Computed values

compound & case & method & remark & core-level O 1s binding energy (from the vacuum level of the adsorbate-free surface, calibrated to one measured line) [eV] & core-level O 1s binding-energy shift (relative to the substrate's own line) [eV] \\
\hline
α-cristobalite SiO2 (101) with silanol number α_OH = 4.9 nm⁻² (single silanols) & surface O atom (bonded to Si, and to V of the adsorbate; 0.4 Å below the adsorbate-free surface's top heavy atom) beside the adsorbed product of the step O-H* + VCl4 → O-VCl3* + HCl, coverage = 0.61/nm2 & PBEsol ΔSCF on r2SCAN+rVV10 geometries & its lab check passed, but had no case like this; the product may have lower forms & 537.55 & -0.39 \\
amorphous HfO2 with 6.7 OH per nm² & surface O atom (bonded to Hf, and to W of the adsorbate; 1.1 Å below the adsorbate-free surface's top heavy atom) beside intact adsorbed WCl6, coverage 0.84 per nm² & PBEsol ΔSCF on r2SCAN+rVV10 geometries & its lab check passed, but had no case like this; one small patch, and a learned potential made the glass; at best metastable, as a reacted form is lower; a bond of the surface opens & 535.53 & 1.02 \\